DFT results

Calculations on Li2ZnSe2 (P3m1) with DFT (r2SCAN) yield a difference 1/ε∞ − 1/ε0 behind the cooling of 0.1059.

With DFT (r2SCAN), we obtain for AsGeK (P6₃mc) a difference 1/ε∞ − 1/ε0 behind the cooling of 0.0231.